orthorhombic Ca2Pd2Cu [Immm], (100) face, 8.5 Å thick film | rev-vdW-DF2 | workfunction: 3.43 eV
RhNi3 [P63/mmc], (0001) surface, 6.1 Å film | SevenNet-0 (machine-learned potential) | γ_surf: 1.78 J/m2
monoclinic ordered Zn0.5Hg0.5In4Sb4Se [Cm] | PET-OMat-S+D3(BJ) (machine-learned potential) | highest zone-center phonon frequency of the computed cell: 201.1 cm-1
monoclinic ordered Sn0.5Ge0.5Si2C2 [Cm] | DFT (PBEsol) | volume per atom: 13.0 Å3/atom